Calculated properties

Within DD-PBE0 on HSE06 geometries, a Si–vacancy defect pair (SiGa–VP) in GaP (charge -1, spin 1/2, about C1 symmetry, nucleus: P with 4 Ga at 2.35 to 2.40 Å, 2.4 Å from the atom with the most spin, mean of 2 alike) (remark: a lower, rearranged state exists; the isotropic part lacks core polarization) is found to have an isotropic ³¹P hyperfine coupling a of 96.5 MHz and an axial ³¹P hyperfine coupling b (A∥ = a + 2b) of 12.0 MHz.